First-principles data

We ran r²SCAN+rVV10 on tetrakis(dimethylamido)hafnium adsorbed on a full inhibitor layer of 3-hexyne (bound by hexyne → C6H9* + ½ H2; 2.7 per nm²) on clean Cu(111) (1.48 nm² surface unit cell) and found that its shortest Hf–H distance between the molecule and an inhibitor (Hf in the molecule, H in the inhibitor) is 3.12 Å, its height of the precursor Hf atom above the topmost heavy atom of the undisturbed layer is 2.9 Å and its net Bader charge on the adsorbed molecule is 0.02 e. We ran r²SCAN+rVV10 on tetrakis(dimethylamido)hafnium adsorbed on a full inhibitor layer of methoxytrimethylsilane (bound by SiMe3(OMe) → SiC4H11O* + ½ H2; 2.5 per nm²) on bare Ru(0001) (1.57 nm² cell) and found that its shortest Hf–H distance between the molecule and an inhibitor (Hf in the molecule, H in the inhibitor) is 2.99 Å, its height of the precursor Hf atom above the topmost heavy atom of the undisturbed layer is 2.8 Å and its net Bader charge on the adsorbed molecule is 0.02 e. When tetrakis(dimethylamido)hafnium adsorbed on a full inhibitor layer of aniline (bound by aniline + OH* → C6H6N* + H2O; 4.2 per nm²) on amorphous HfO2 film surface with an areal OH density of 6.7/nm² (1.19 nm² surface unit cell) is calculated with r²SCAN+rVV10 (remark: one patch of a glass that a learned potential made), the shortest Hf–H distance between the molecule and an inhibitor (Hf in the molecule, H in the inhibitor) is 3.04 Å, the height of the precursor Hf atom above the topmost heavy atom of the undisturbed layer is 1.4 Å and the net Bader charge on the adsorbed molecule is 0.01 e.